First-principles data

According to rev-vdW-DF2, the reaction Ti(HN(CH3)2)CpN* → TiCpN* + HN(CH3)2* on N/Ti-terminated TiN(100) has a Ti-N bond length in the transition state (breaking bond) of 3.82 Å, a modulus of the imaginary harmonic frequency of the transition structure on a rigid slab of 28 cm-1, a net adsorbate charge at the transition state from Bader analysis of -0.17 e and a change in forward activation energy on including zero-point energy of -0.03 eV.